DFT results

| crystal | system | method | result |
|---|---|---|---|
| reconstructed m-HfO₂(001) with S_O substitutions at 0.9 nm⁻², introduced after reconstruction of the bare surface | recoil ejection of S from the surface, single trajectory, topmost S bonded to 3 Hf atoms of the slab and given 8.566 eV of kinetic energy along the outward normal, 1.06 nm² supercell, T = 0 K | r2SCAN molecular dynamics | gain in potential energy (at 93.75 fs) 7.56 eV |
| Si(111) with singly terminated top-layer atoms (7.8 per nm² carrying I instead of H, any others keeping H) | recoil ejection of SiI from the surface, T = 0 K, supercell area 1.15 nm², one trajectory following a 29.07 eV outward normal recoil of the whole SiI species, with its Si atom 2.45 Å deeper than the topmost atom and 3 Si–Si bonds to the surface | r2SCAN molecular dynamics | gain in potential energy (at 8.79 fs) 0.77 eV; gain in potential energy (at 17.8 fs) 2.31 eV; gain in potential energy (at 26.89 fs) 3.54 eV; gain in potential energy (at 36.05 fs) 4.38 eV; gain in potential energy (at 45.33 fs) 5.04 eV; gain in potential energy (at 54.75 fs) 5.75 eV |